Calculated properties

## [Ba(C6H6O7)(H2O)8](aq), bicapped square antiprismatic, singlet, ligand bound by 1 alcohol OH and 1 carboxyl O, protonated at carboxyl O and coordinated alcohol O; ligand, in any protonation state: citrate
B3LYP-D4/C-PCM with 12 explicit outer waters results
average distance from barium to the coordinated carboxyl oxygen: 2.742 Å
average barium–alcohol OH bond length: 2.852 Å
mean barium–oxygen distance for inner-sphere water ligands: 2.962 Å
nHB donated to outer-shell waters: 10
number of solute–outer water hydrogen bonds with the solute as acceptor: 9